Relaxed structures from a DFT study of these cases:
- a 2-atom Zn cluster on graphene
- a single Zn adatom on graphene
- a 3-atom Zn cluster on graphene
- a 4-atom Zn cluster on graphene
- a 5-atom Zn cluster on graphene
- a 6-atom Zn cluster on graphene

They can include metastable forms and reference structures, such as a clean host or a free molecule. Learned potentials proposed many of the starting structures, and made any amorphous part.

A slab (C50Zn5), relaxed in PBEsol:
55
Lattice="12.294 0 0 6.147 10.6469 0 0 0 18.5294" pbc="T T F"
C 0 0 2.008
C 2.458 0.001 1.995
C 4.917 0.001 1.995
C 7.377 0 2
C 9.836 0 2
C 1.229 0.71 2.005
C 3.687 0.711 1.991
C 6.147 0.71 1.998
C 8.608 0.711 1.997
C 11.065 0.71 2.009
C 1.229 2.13 2.01
C 3.688 2.13 1.998
C 6.147 2.131 1.995
C 8.607 2.13 2.002
C 11.065 2.13 2.013
C 2.459 2.839 2.007
C 4.918 2.84 1.999
C 7.377 2.84 2.002
C 9.835 2.84 2.01
C 12.294 2.839 2.015
C 2.459 4.259 2.009
C 4.918 4.259 2.009
C 7.377 4.259 2.01
C 9.835 4.259 2.011
C 12.294 4.259 2.012
C 3.688 4.968 2.009
C 6.147 4.969 2.013
C 8.606 4.969 2.011
C 11.065 4.969 2.008
C 13.524 4.968 2.007
C 3.689 6.388 2.006
C 6.147 6.388 2.014
C 8.606 6.388 2.007
C 11.065 6.388 1.998
C 13.524 6.388 1.997
C 4.918 7.098 2.01
C 7.376 7.098 2.01
C 9.835 7.098 1.998
C 12.294 7.096 1.992
C 14.753 7.097 1.996
C 4.918 8.518 2.007
C 7.376 8.517 2.005
C 9.834 8.517 1.991
C 12.294 8.517 1.996
C 14.754 8.517 1.993
C 6.147 9.227 2.007
C 8.605 9.227 1.995
C 11.064 9.227 1.995
C 13.524 9.227 1.998
C 15.983 9.227 1.999
Zn 5.33 1.452 5.239
Zn 11.58 7.877 5.227
Zn 14.045 8.677 5.242
Zn 10.014 9.959 5.232
Zn 7.793 0.625 5.257

A slab (C50Zn5), relaxed in rev-vdW-DF2:
55
Lattice="12.3195 0 0 6.1598 10.669 0 0 0 18.5679" pbc="T T F"
C 0 0 2.017
C 2.463 0 2.005
C 4.927 0 1.991
C 7.392 0 1.985
C 9.855 0 2
C 1.232 0.711 2.015
C 3.695 0.712 1.997
C 6.159 0.711 1.989
C 8.624 0.712 1.989
C 11.087 0.711 2.014
C 1.232 2.134 2.018
C 3.696 2.134 2.004
C 6.16 2.134 1.996
C 8.624 2.134 1.998
C 11.088 2.134 2.015
C 2.464 2.845 2.014
C 4.928 2.845 2.004
C 7.392 2.845 2.002
C 9.856 2.845 2.009
C 12.32 2.845 2.02
C 2.464 4.268 2.017
C 4.928 4.267 2.016
C 7.392 4.268 2.014
C 9.856 4.268 2.012
C 12.32 4.268 2.016
C 3.696 4.979 2.017
C 6.16 4.979 2.02
C 8.624 4.979 2.015
C 11.088 4.979 2.01
C 13.552 4.979 2.014
C 3.696 6.401 2.014
C 6.16 6.401 2.024
C 8.624 6.401 2.016
C 11.088 6.401 2.003
C 13.551 6.401 2.003
C 4.928 7.113 2.019
C 7.392 7.113 2.022
C 9.855 7.112 2.007
C 12.32 7.112 1.997
C 14.784 7.113 2.001
C 4.928 8.535 2.015
C 7.392 8.535 2.018
C 9.855 8.535 2.001
C 12.319 8.535 1.993
C 14.784 8.535 1.991
C 6.16 9.246 2.018
C 8.623 9.246 2.008
C 11.087 9.246 1.994
C 13.552 9.246 1.988
C 16.015 9.247 2.001
Zn 8.175 0.436 5.403
Zn 5.516 1.27 5.444
Zn 9.793 9.879 5.398
Zn 11.331 7.565 5.524
Zn 14.025 8.337 5.465

A slab (C50Zn5), relaxed in PBEsol:
55
Lattice="12.294 0 0 6.147 10.6469 0 0 0 18.5294" pbc="T T F"
C 0 0 2.015
C 2.459 0 2.014
C 4.918 0 1.985
C 7.376 0 1.963
C 9.835 0.001 1.99
C 1.23 0.71 2.018
C 3.688 0.71 2.002
C 6.147 0.71 1.969
C 8.605 0.71 1.974
C 11.065 0.71 2.007
C 1.23 2.129 2.02
C 3.689 2.129 2.006
C 6.147 2.13 1.981
C 8.606 2.129 1.987
C 11.065 2.13 2.012
C 2.459 2.839 2.016
C 4.918 2.839 1.998
C 7.376 2.839 1.988
C 9.835 2.839 2.005
C 12.294 2.839 2.02
C 2.459 4.258 2.014
C 4.918 4.259 2.005
C 7.376 4.259 2.004
C 9.835 4.259 2.014
C 12.294 4.259 2.02
C 3.688 4.968 2.007
C 6.147 4.968 2.006
C 8.606 4.968 2.013
C 11.065 4.969 2.019
C 13.523 4.968 2.016
C 3.688 6.388 2
C 6.147 6.388 2.008
C 8.606 6.388 2.017
C 11.065 6.389 2.016
C 13.523 6.388 2.007
C 4.918 7.098 2.001
C 7.376 7.098 2.015
C 9.835 7.098 2.016
C 12.294 7.098 2.006
C 14.752 7.098 1.998
C 4.918 8.518 2.001
C 7.377 8.518 2.016
C 9.835 8.518 2.01
C 12.294 8.518 1.99
C 14.752 8.518 1.985
C 6.147 9.228 2.011
C 8.606 9.227 2.015
C 11.065 9.227 1.994
C 13.523 9.228 1.975
C 15.982 9.228 1.99
Zn 16.095 7.703 5.184
Zn 7.696 1.52 5.386
Zn 11.931 10.46 5.397
Zn 14.377 9.645 5.517
Zn 7.169 0.199 7.541

A slab (C50Zn5), relaxed in rev-vdW-DF2:
55
Lattice="12.3195 0 0 6.1598 10.669 0 0 0 18.5679" pbc="T T F"
C 0 0 2.018
C 2.465 -0.001 2.016
C 4.928 0 1.99
C 7.392 0 1.975
C 9.856 0.001 1.996
C 1.233 0.711 2.022
C 3.696 0.711 2.005
C 6.16 0.712 1.978
C 8.623 0.711 1.983
C 11.088 0.712 2.012
C 1.232 2.133 2.024
C 3.696 2.133 2.009
C 6.16 2.134 1.986
C 8.624 2.134 1.992
C 11.088 2.134 2.017
C 2.464 2.845 2.02
C 4.928 2.845 2.001
C 7.392 2.845 1.992
C 9.856 2.845 2.009
C 12.32 2.845 2.025
C 2.464 4.267 2.018
C 4.928 4.268 2.007
C 7.392 4.268 2.006
C 9.856 4.268 2.018
C 12.319 4.268 2.025
C 3.696 4.979 2.009
C 6.16 4.979 2.008
C 8.624 4.979 2.016
C 11.088 4.979 2.024
C 13.552 4.979 2.021
C 3.696 6.401 2.002
C 6.159 6.401 2.009
C 8.623 6.401 2.02
C 11.087 6.402 2.02
C 13.551 6.401 2.012
C 4.928 7.113 2.002
C 7.391 7.112 2.017
C 9.855 7.113 2.02
C 12.319 7.113 2.011
C 14.783 7.112 2.001
C 4.927 8.536 2.003
C 7.391 8.535 2.018
C 9.856 8.535 2.013
C 12.319 8.536 1.996
C 14.783 8.535 1.991
C 6.16 9.247 2.014
C 8.624 9.246 2.017
C 11.088 9.246 1.998
C 13.551 9.247 1.985
C 16.015 9.247 1.995
Zn 16.253 7.572 5.417
Zn 7.677 1.643 5.452
Zn 11.839 10.514 5.463
Zn 14.393 9.684 5.571
Zn 7.137 0.247 7.693

A slab (C50Zn6), relaxed in r2SCAN+rVV10:
56
Lattice="12.2745 0 0 6.1372 10.63 0 0 0 18.5" pbc="T T F"
C -0.001 0 2.011
C 2.453 0 1.99
C 4.909 0 1.984
C 7.365 0 1.991
C 9.819 -0.001 2.012
C 1.228 0.71 2.006
C 3.682 0.71 1.988
C 6.139 0.71 1.988
C 8.594 0.709 2.005
C 11.048 0.709 2.018
C 1.226 2.126 2.012
C 3.681 2.127 1.994
C 6.137 2.127 1.994
C 8.592 2.126 2.011
C 11.046 2.126 2.02
C 2.455 2.835 2.005
C 4.91 2.836 1.995
C 7.366 2.835 2.005
C 9.82 2.835 2.018
C 12.275 2.835 2.018
C 2.454 4.252 2.007
C 4.909 4.252 2.002
C 7.364 4.251 2.007
C 9.818 4.252 2.011
C 12.274 4.252 2.012
C 3.683 4.961 2.005
C 6.138 4.961 2.004
C 8.593 4.961 2.004
C 11.048 4.961 2.005
C 13.503 4.961 2.005
C 3.682 6.377 2.002
C 6.136 6.377 2.001
C 8.591 6.377 1.992
C 11.046 6.377 1.99
C 13.501 6.377 1.994
C 4.911 7.087 2.004
C 7.365 7.087 1.993
C 9.82 7.086 1.986
C 12.275 7.086 1.988
C 14.731 7.087 1.995
C 4.909 8.504 2.007
C 7.363 8.504 1.992
C 9.818 8.503 1.983
C 12.274 8.503 1.984
C 14.73 8.503 1.994
C 6.138 9.213 2.004
C 8.592 9.213 1.986
C 11.048 9.213 1.983
C 13.504 9.213 1.987
C 15.958 9.213 2.005
Zn 4.888 1.533 5.275
Zn 11.041 7.504 5.262
Zn 8.471 7.708 5.278
Zn 13.607 7.729 5.275
Zn 9.562 10.042 5.262
Zn 12.509 10.062 5.26

A slab (C50Zn6), relaxed in r2SCAN+rVV10:
56
Lattice="12.2745 0 0 6.1372 10.63 0 0 0 18.5" pbc="T T F"
C 4.909 4.252 1.948
C -0.001 0 2.022
C 2.454 -0.001 2.013
C 4.909 -0.001 2.005
C 7.364 -0.001 2.011
C 9.819 0 2.022
C 1.228 0.709 2.015
C 3.683 0.708 1.997
C 6.138 0.709 1.995
C 8.593 0.709 2.014
C 11.048 0.709 2.024
C 1.226 2.125 2.003
C 3.681 2.124 1.973
C 6.137 2.125 1.972
C 8.592 2.126 2.002
C 11.046 2.126 2.022
C 2.455 2.834 1.978
C 4.911 2.835 1.958
C 7.367 2.835 1.976
C 9.821 2.835 2.013
C 12.275 2.835 2.014
C 2.453 4.251 1.973
C 7.365 4.252 1.97
C 9.819 4.252 2.012
C 12.274 4.252 2.011
C 3.683 4.961 1.958
C 6.139 4.961 1.957
C 8.593 4.961 1.995
C 11.048 4.961 2.018
C 13.502 4.962 1.995
C 6.137 6.378 1.972
C 8.591 6.378 2.005
C 11.046 6.378 2.021
C 13.501 6.378 2.004
C 15.955 6.379 1.971
C 4.91 7.088 1.976
C 7.366 7.087 1.996
C 9.82 7.087 2.021
C 12.275 7.087 2.02
C 14.73 7.088 1.995
C 7.364 8.504 2.012
C 9.819 8.504 2.022
C 12.274 8.504 2.021
C 14.728 8.504 2.011
C 17.183 8.504 2.002
C 6.138 9.213 2.014
C 8.593 9.213 2.02
C 11.048 9.213 2.02
C 13.503 9.213 2.018
C 15.957 9.213 2.013
Zn 6.69 2.003 5.295
Zn 4.218 2.691 5.272
Zn 14.183 3.811 5.292
Zn 6.491 4.563 5.273
Zn 3.753 5.596 5.272
Zn 5.87 7.055 5.297

A slab (C50Zn6), relaxed in r2SCAN+rVV10:
56
Lattice="12.2745 0 0 6.1372 10.63 0 0 0 18.5" pbc="T T F"
C 2.453 0 1.99
C 7.364 -0.001 2.002
C 9.818 0 2.006
C 1.226 0.708 1.984
C 3.684 0.707 1.992
C 6.139 0.709 1.993
C 8.593 0.71 2.002
C 11.047 0.709 1.999
C 3.682 2.124 1.998
C 6.138 2.125 1.99
C 8.592 2.126 1.996
C 11.047 2.125 1.993
C 13.499 2.125 1.984
C 2.455 2.834 1.997
C 4.912 2.835 2.001
C 7.367 2.835 1.99
C 9.821 2.835 1.996
C 12.274 2.835 1.985
C 4.91 4.252 2.005
C 7.365 4.251 1.993
C 9.819 4.251 2
C 12.272 4.251 1.99
C 14.728 4.252 2.002
C 3.683 4.962 2.007
C 6.14 4.962 2
C 8.594 4.961 2.002
C 11.047 4.961 2
C 13.501 4.962 1.997
C 6.136 6.379 2.002
C 8.591 6.377 2.012
C 11.046 6.378 2.011
C 13.501 6.379 1.998
C 15.956 6.379 2
C 4.91 7.088 2.003
C 7.365 7.087 2.008
C 9.82 7.087 2.016
C 12.275 7.087 2.006
C 14.73 7.088 2
C 7.364 8.503 2.006
C 9.818 8.504 2.012
C 12.274 8.504 2.007
C 14.729 8.504 2.005
C 17.183 8.504 2.005
C 6.138 9.212 2.003
C 8.592 9.213 2.002
C 11.048 9.213 2.006
C 13.503 9.213 2.006
C 15.957 9.214 2.007
C 6.136 10.628 1.996
C 11.048 10.628 1.994
Zn 5.023 2.345 5.225
Zn 2.149 2.71 5.196
Zn 3.787 5.104 5.236
Zn 3.291 0.446 5.27
Zn 6.275 4.572 5.303
Zn 13.491 5.075 5.259

A slab (C50Zn6), relaxed in r2SCAN+rVV10:
56
Lattice="12.2745 0 0 6.1372 10.63 0 0 0 18.5" pbc="T T F"
C -0.001 0 1.996
C 2.454 0 1.991
C 4.911 -0.001 1.996
C 7.365 0 2.002
C 9.819 0 2.005
C 1.226 0.708 1.985
C 3.683 0.707 1.991
C 6.138 0.708 1.993
C 8.592 0.709 2.002
C 11.047 0.708 1.999
C 1.226 2.125 1.982
C 3.682 2.125 1.994
C 6.139 2.125 1.988
C 8.593 2.126 1.998
C 11.047 2.126 1.995
C 2.454 2.834 1.993
C 4.911 2.834 1.995
C 7.366 2.834 1.991
C 9.82 2.834 2
C 12.274 2.834 1.987
C 2.454 4.252 1.997
C 4.911 4.253 1.999
C 7.366 4.252 1.994
C 9.82 4.252 2.004
C 12.273 4.252 1.993
C 3.682 4.962 2.001
C 6.139 4.962 1.997
C 8.593 4.961 2.005
C 11.047 4.961 2.005
C 13.5 4.961 1.995
C 3.682 6.38 1.996
C 6.137 6.379 2.001
C 8.592 6.378 2.015
C 11.047 6.378 2.015
C 13.502 6.379 1.998
C 4.91 7.087 2.001
C 7.365 7.087 2.01
C 9.819 7.087 2.019
C 12.274 7.087 2.008
C 14.729 7.088 1.998
C 4.91 8.505 2.005
C 7.365 8.504 2.007
C 9.819 8.504 2.015
C 12.275 8.504 2.01
C 14.729 8.504 2.005
C 6.137 9.213 2.004
C 8.592 9.213 2.005
C 11.047 9.213 2.008
C 13.502 9.213 2.006
C 15.957 9.213 2.006
Zn 5.043 2.405 5.245
Zn 2.172 2.753 5.233
Zn 3.797 5.148 5.248
Zn 3.337 0.487 5.279
Zn 6.296 4.632 5.286
Zn 13.505 5.122 5.275

A slab (C50Zn6), relaxed in r2SCAN+rVV10:
56
Lattice="12.2745 0 0 6.1372 10.63 0 0 0 18.5" pbc="T T F"
C 0 0.001 1.999
C 2.455 0.002 1.99
C 4.911 0.001 1.989
C 7.365 0 2.008
C 9.819 0 2.009
C 1.227 0.709 1.998
C 3.683 0.71 1.99
C 6.138 0.709 2.001
C 8.592 0.709 2.012
C 11.047 0.709 2.007
C 1.227 2.126 2.006
C 3.682 2.127 2.001
C 6.137 2.126 2.006
C 8.592 2.126 2.008
C 11.047 2.126 2.007
C 2.455 2.835 2.009
C 4.91 2.835 2.006
C 7.365 2.835 2.006
C 9.82 2.834 2.002
C 12.274 2.835 2.006
C 2.455 4.252 2.012
C 4.909 4.252 2.007
C 7.364 4.252 1.999
C 9.82 4.251 1.99
C 12.275 4.252 2.002
C 3.682 4.961 2.01
C 6.137 4.96 2
C 8.592 4.959 1.99
C 11.048 4.96 1.99
C 13.502 4.961 2.009
C 3.682 6.378 2.004
C 6.136 6.377 1.993
C 8.592 6.377 1.993
C 11.049 6.377 1.989
C 13.502 6.378 2.006
C 4.909 7.086 1.994
C 7.364 7.086 1.994
C 9.82 7.086 1.992
C 12.275 7.087 1.997
C 14.729 7.087 2.007
C 4.909 8.504 1.994
C 7.364 8.504 1.994
C 9.82 8.505 1.991
C 12.275 8.504 1.996
C 14.729 8.504 2.007
C 6.136 9.214 1.992
C 8.592 9.213 1.992
C 11.049 9.213 1.989
C 13.502 9.213 2.006
C 15.956 9.213 2.004
Zn 10.348 7.802 5.25
Zn 7.796 9.247 5.249
Zn 10.142 5.252 5.29
Zn 7.82 6.328 5.251
Zn 5.708 7.769 5.285
Zn 10.102 10.345 5.286

A slab (C50Zn6), relaxed in r2SCAN+rVV10:
56
Lattice="12.2745 0 0 6.1372 10.63 0 0 0 18.5" pbc="T T F"
C -0.001 0 2.009
C 2.454 -0.001 1.979
C 4.91 0 1.978
C 7.365 0 2
C 9.819 0 2.019
C 1.227 0.709 1.996
C 3.682 0.709 1.977
C 6.138 0.709 1.984
C 8.593 0.709 2.011
C 11.047 0.709 2.018
C 1.227 2.126 2.002
C 3.683 2.127 1.982
C 6.138 2.127 1.985
C 8.592 2.127 2.008
C 11.047 2.126 2.017
C 2.454 2.835 1.995
C 4.91 2.835 1.985
C 7.365 2.835 1.998
C 9.82 2.836 2.014
C 12.274 2.835 2.013
C 2.455 4.252 2.007
C 4.909 4.252 1.999
C 7.365 4.252 1.998
C 9.819 4.252 2.006
C 12.275 4.252 2.014
C 3.682 4.961 2.009
C 6.137 4.961 2
C 8.592 4.961 1.997
C 11.047 4.961 2.008
C 13.502 4.961 2.014
C 3.682 6.378 2.017
C 6.136 6.378 2
C 8.592 6.378 1.984
C 11.047 6.378 1.997
C 13.502 6.378 2.017
C 4.91 7.087 2.012
C 7.364 7.086 1.986
C 9.82 7.087 1.977
C 12.275 7.087 2.007
C 14.729 7.087 2.02
C 4.91 8.504 2.015
C 7.364 8.503 1.982
C 9.819 8.504 1.966
C 12.274 8.504 1.999
C 14.729 8.504 2.02
C 6.138 9.212 2.003
C 8.592 9.212 1.969
C 11.046 9.212 1.978
C 13.502 9.213 2.009
C 15.957 9.213 2.02
Zn 5.397 0.78 5.244
Zn 3.002 1.733 5.177
Zn 8.835 7.417 5.223
Zn 10.926 8.83 5.515
Zn 8.331 9.9 5.547
Zn 9.326 8.504 7.485

A slab (C50Zn6), relaxed in r2SCAN+rVV10:
56
Lattice="12.2745 0 0 6.1372 10.63 0 0 0 18.5" pbc="T T F"
C 0.001 0 1.97
C 2.455 0 1.972
C 4.91 0 2.001
C 7.365 0 2.007
C 9.82 -0.001 1.992
C 1.228 0.709 1.962
C 3.682 0.708 1.986
C 6.137 0.709 2.008
C 8.592 0.708 1.997
C 11.047 0.708 1.979
C 1.228 2.126 1.971
C 3.683 2.126 1.993
C 6.137 2.126 2.01
C 8.591 2.126 1.997
C 11.048 2.126 1.982
C 2.455 2.834 1.987
C 4.91 2.835 2.008
C 7.364 2.835 2.008
C 9.819 2.834 1.991
C 12.275 2.835 1.979
C 2.455 4.252 2.003
C 4.91 4.252 2.016
C 7.364 4.253 2.013
C 9.819 4.252 1.997
C 12.276 4.253 1.992
C 3.682 4.961 2.015
C 6.137 4.961 2.018
C 8.592 4.961 2.008
C 11.047 4.961 1.997
C 13.503 4.961 2.003
C 3.682 6.378 2.018
C 6.137 6.379 2.015
C 8.592 6.378 2.009
C 11.047 6.378 2.007
C 13.502 6.378 2.014
C 4.909 7.087 2.015
C 7.365 7.087 2.007
C 9.82 7.086 2.007
C 12.274 7.087 2.013
C 14.729 7.087 2.017
C 4.91 8.504 2.003
C 7.365 8.504 1.992
C 9.82 8.504 2.001
C 12.274 8.505 2.014
C 14.729 8.504 2.014
C 6.137 9.213 1.986
C 8.593 9.212 1.985
C 11.047 9.213 2.006
C 13.502 9.213 2.013
C 15.957 9.212 2.003
Zn 9.657 1.317 5.249
Zn 11.061 3.738 5.246
Zn 2.593 1.401 5.391
Zn 7.41 9.789 5.387
Zn 12.271 1.421 5.461
Zn 1.313 0.641 7.508

A slab (C50Zn6), relaxed in PBEsol:
56
Lattice="12.294 0 0 6.147 10.6469 0 0 0 18.5294" pbc="T T F"
C -0.001 0 1.999
C 2.458 0 1.994
C 4.919 -0.001 1.999
C 7.377 0 2.005
C 9.835 0 2.008
C 1.228 0.709 1.989
C 3.688 0.708 1.995
C 6.148 0.71 1.996
C 8.606 0.71 2.005
C 11.064 0.71 2.002
C 1.228 2.128 1.985
C 3.688 2.129 1.997
C 6.149 2.129 1.991
C 8.606 2.129 2.001
C 11.065 2.129 1.999
C 2.458 2.838 1.996
C 4.918 2.839 1.999
C 7.377 2.839 1.994
C 9.835 2.839 2.003
C 12.293 2.839 1.99
C 2.458 4.259 2
C 4.918 4.259 2.002
C 7.378 4.259 1.997
C 9.835 4.259 2.007
C 12.293 4.258 1.996
C 3.688 4.97 2.004
C 6.148 4.97 2
C 8.606 4.969 2.008
C 11.064 4.968 2.008
C 13.522 4.969 1.998
C 3.688 6.39 1.999
C 6.147 6.389 2.004
C 8.606 6.389 2.018
C 11.065 6.388 2.018
C 13.523 6.389 2.001
C 4.917 7.099 2.004
C 7.376 7.098 2.013
C 9.835 7.098 2.022
C 12.294 7.098 2.012
C 14.753 7.099 2.001
C 4.918 8.518 2.008
C 7.376 8.518 2.011
C 9.835 8.518 2.018
C 12.294 8.518 2.013
C 14.753 8.518 2.008
C 6.147 9.227 2.007
C 8.605 9.227 2.008
C 11.065 9.227 2.011
C 13.523 9.227 2.009
C 15.982 9.227 2.009
Zn 2.176 2.757 5.241
Zn 3.342 0.488 5.287
Zn 5.051 2.409 5.254
Zn 6.306 4.64 5.294
Zn 13.527 5.13 5.283
Zn 3.803 5.156 5.256

A slab (C50Zn6), relaxed in rev-vdW-DF2:
56
Lattice="12.3195 0 0 6.1598 10.669 0 0 0 18.5679" pbc="T T F"
C 0 0 2.014
C 2.463 -0.001 2.002
C 4.928 0 2.004
C 7.392 0 2.015
C 9.856 0 2.022
C 1.232 0.711 2.002
C 3.695 0.711 1.996
C 6.16 0.711 2.004
C 8.624 0.711 2.019
C 11.088 0.711 2.019
C 1.231 2.133 1.995
C 3.696 2.134 1.988
C 6.161 2.133 1.994
C 8.623 2.134 2.014
C 11.087 2.134 2.015
C 2.463 2.845 1.989
C 4.928 2.845 1.988
C 7.392 2.845 2.001
C 9.855 2.845 2.017
C 12.319 2.845 2.004
C 2.464 4.268 1.988
C 4.928 4.268 1.987
C 7.392 4.268 2
C 9.856 4.268 2.017
C 12.319 4.268 2.003
C 3.696 4.979 1.988
C 6.16 4.979 1.993
C 8.624 4.979 2.013
C 11.088 4.979 2.015
C 13.551 4.979 1.995
C 3.696 6.403 1.994
C 6.16 6.402 2.002
C 8.624 6.401 2.019
C 11.088 6.402 2.02
C 13.551 6.402 2.002
C 4.928 7.113 2.003
C 7.392 7.113 2.015
C 9.856 7.113 2.024
C 12.319 7.113 2.014
C 14.783 7.113 2.002
C 4.928 8.535 2.015
C 7.391 8.535 2.017
C 9.856 8.535 2.02
C 12.32 8.535 2.018
C 14.783 8.536 2.015
C 6.16 9.247 2.017
C 8.623 9.246 2.014
C 11.088 9.247 2.016
C 13.551 9.247 2.018
C 16.015 9.246 2.019
Zn 3.378 0.316 5.434
Zn 5.165 2.42 5.389
Zn 2.143 2.771 5.389
Zn 6.498 4.825 5.435
Zn 3.794 5.328 5.39
Zn 13.354 5.283 5.436

A slab (C50Zn6), relaxed in PBEsol:
56
Lattice="12.294 0 0 6.147 10.6469 0 0 0 18.5294" pbc="T T F"
C -0.001 0 2.012
C 2.458 -0.001 1.982
C 4.918 0 1.981
C 7.377 0 2.003
C 9.835 0 2.022
C 1.229 0.71 1.999
C 3.688 0.71 1.98
C 6.148 0.71 1.987
C 8.606 0.71 2.014
C 11.064 0.71 2.021
C 1.229 2.129 2.006
C 3.689 2.13 1.985
C 6.148 2.13 1.989
C 8.606 2.13 2.012
C 11.064 2.129 2.02
C 2.458 2.84 1.998
C 4.918 2.84 1.989
C 7.377 2.84 2.001
C 9.835 2.84 2.017
C 12.294 2.839 2.016
C 2.459 4.259 2.01
C 4.917 4.259 2.002
C 7.376 4.259 2.001
C 9.835 4.259 2.01
C 12.294 4.259 2.017
C 3.688 4.969 2.012
C 6.147 4.968 2.003
C 8.606 4.969 2
C 11.065 4.969 2.012
C 13.523 4.969 2.017
C 3.688 6.388 2.02
C 6.146 6.388 2.003
C 8.606 6.388 1.987
C 11.065 6.388 2
C 13.523 6.388 2.02
C 4.918 7.098 2.015
C 7.376 7.098 1.989
C 9.836 7.098 1.981
C 12.294 7.098 2.01
C 14.753 7.098 2.024
C 4.918 8.518 2.018
C 7.376 8.517 1.985
C 9.835 8.517 1.969
C 12.294 8.517 2.002
C 14.753 8.518 2.023
C 6.148 9.227 2.006
C 8.605 9.227 1.972
C 11.064 9.227 1.981
C 13.524 9.227 2.013
C 15.982 9.227 2.024
Zn 3.007 1.736 5.185
Zn 8.849 7.429 5.231
Zn 5.405 0.782 5.252
Zn 10.944 8.844 5.524
Zn 8.344 9.916 5.555
Zn 9.341 8.518 7.497

A slab (C50Zn6), relaxed in rev-vdW-DF2:
56
Lattice="12.3195 0 0 6.1598 10.669 0 0 0 18.5679" pbc="T T F"
C 0 0 2.012
C 2.464 0 1.985
C 4.928 0 1.983
C 7.392 0 2.009
C 9.856 0 2.026
C 1.232 0.711 2
C 3.696 0.711 1.986
C 6.16 0.711 1.995
C 8.623 0.711 2.021
C 11.088 0.711 2.024
C 1.232 2.134 2.008
C 3.696 2.134 1.998
C 6.16 2.134 2.003
C 8.624 2.134 2.02
C 11.088 2.134 2.023
C 2.464 2.845 2.007
C 4.928 2.845 2.006
C 7.392 2.845 2.014
C 9.856 2.845 2.022
C 12.319 2.845 2.018
C 2.464 4.268 2.02
C 4.928 4.268 2.017
C 7.392 4.268 2.012
C 9.855 4.268 2.012
C 12.319 4.268 2.018
C 3.696 4.979 2.023
C 6.16 4.979 2.015
C 8.624 4.979 2.004
C 11.087 4.979 2.01
C 13.551 4.979 2.021
C 3.696 6.401 2.027
C 6.16 6.402 2.01
C 8.623 6.402 1.986
C 11.087 6.402 1.994
C 13.551 6.401 2.02
C 4.928 7.113 2.021
C 7.391 7.113 1.991
C 9.856 7.113 1.977
C 12.319 7.112 2.003
C 14.783 7.113 2.026
C 4.928 8.535 2.021
C 7.391 8.535 1.987
C 9.856 8.535 1.969
C 12.319 8.535 1.997
C 14.783 8.535 2.025
C 6.16 9.246 2.007
C 8.624 9.246 1.974
C 11.088 9.246 1.979
C 13.551 9.246 2.012
C 16.015 9.247 2.027
Zn 5.322 0.89 5.412
Zn 2.424 1.535 5.379
Zn 9.111 6.737 5.424
Zn 11.029 8.624 5.597
Zn 8.313 9.308 5.617
Zn 9.478 8.107 7.744
